First-principles data

With HSE, we obtain for Ba2GeTe2Se2 in P21/m a calculated band-gap energy of 1.54 eV. With r²SCAN, we obtain for monoclinic LaTiAg₆ in Pm a density ρ of 8.72 g/cm^3, a decomposition energy (negative if stable) of 39 meV/atom, a cohesive energy E_c of 3.35 eV/atom and a density of states at the Fermi level of 0.50 per eV per atom.